DFT-LDA predicts that VTiS2 (P-3m1, trigonal) (remark: doubtful: it includes the strain energy of another functional's geometry) has an energy relative to the P-31m order of -0.663 meV/atom.